Task: estimate the r2SCAN+rVV10 on rescaled rev-vdW-DF2 geometries result for substitutional Ir on one Si site 2.5 Å below the Si-terminated (112) surface of tetragonal MoSi₂ (remark: the same calculation in rev-vdW-DF2 missed its lab check on pure metals).
Answer: substitution energy (Ir taken from solid Ir, Si returned to solid Si) 1.96 eV and segregation energy (from the like site 4.4 Å deep, negative if this site is favored) -0.95 eV

Q: What does a mean-field microkinetic model on optB88-vdW//rev-vdW-DF2 (worse than guessing on published processes) give for thermal ALD of Rh on Rh(111) from [RhCl(CO)2]2, then H2O (doses: 10 Pa for 2 s then 100 Pa for 10 s, with 5 s purges) (remark: this model missed its lab check; the model has no sink for the precursor's carbon, so any that stays limits growth; unlimited, CVD-like growth from an endless supply of gas)?
A: The net Rh growth per cycle (400 °C) is 170 atoms/nm².